First-principles data

Ru2 Ta1 in Pnma; r2SCAN meta-GGA; reflectivity at 450 nm 57 %; reflectivity at 550 nm 58 %; reflectivity at 633 nm 57 %; reflectivity at 650 nm 57 %
V3Ni4Si4 in Immm; r2SCAN meta-GGA; average net Bader charge per V atom 1.12 e; average net Bader charge per Ni atom -0.67 e; average net Bader charge per Si atom -0.17 e
Ba5 F2 Ga6 in P-3c1; r2SCAN meta-GGA; V<sub>zz</sub>(Ga) -4.81 ×10²¹ V/m²; Ga-site field-gradient asymmetry parameter 0.18; Ga quadrupolar coupling constant C<sub>Q</sub> (absolute value) 19.9 MHz; max. NQR freq. (Ga) 10.0 MHz; V<sub>zz</sub>(F) 0.51 ×10²¹ V/m²; F-site field-gradient asymmetry parameter 0.00
C12H10Cu3N36O2 in P-1; r²SCAN+rVV10; calculated volume deformation potential of the minimum direct band gap -0.59 eV; volume dependence of the magnetic moment, ∂ln m/∂ln V -0.05; bulk modulus B 33.4 GPa
H1 Po1 Rb3 in Pm-3m; r²SCAN+rVV10; E<sub>form</sub> -0.80 eV atom⁻¹
Lu2 Mo1 O6 in C2/c; r2SCAN meta-GGA; m*<sub>h</sub>,∥c 0.86 m₀
Br1 O4 Tc1 Y1 in C2/m; r2SCAN meta-GGA; electron DOS mass m<sub>de</sub> 3.2 m₀; conduction band effective density of states N<sub>c</sub> at 300 K 1.4e+20 per cm³; energy separation to the next conduction band of the same spin 0.19 eV; hole mass 34 m₀; hole DOS mass m<sub>dh</sub> 13 m₀; effective valence band density of states (300 K) 1.2e+21 per cm³
Er1 Rb3 S6 Y2 in C2/m; r²SCAN+rVV10 shifted to the HSE06 gap; refractive index along c* at a wavelength of 589 nm 2.17; n (E ∥ b, λ = 589 nm) 2.26; refractive index for 589 nm light polarised parallel to the a-axis 2.26
Au5 Ge2 Li5 in R-3m; r2SCAN meta-GGA; average net Bader charge per Li atom 0.88 e; average net Bader charge per Au atom -0.91 e; average net Bader charge per Ge atom 0.08 e
Hg1 S1 Sn1 in P3m1; HSE06 hybrid DFT; calculated band gap E<sub>g</sub> 0.68 eV
C<sub>2</sub>H<sub>5</sub>N<sub>4</sub>Cl in P2<sub>1</sub>; r²SCAN+rVV10; E<sub>form</sub> -0.07 eV atom⁻¹
Cd1 Cr1 In1 O4 in Imma; r²SCAN+U; calculated band gap E<sub>g</sub> 1.72 eV